HSE06 predicts that Ca2MgN2 [C2/m] (+1% biaxial strain in the (001) plane) has a volume per atom of 17.7 A^3/atom.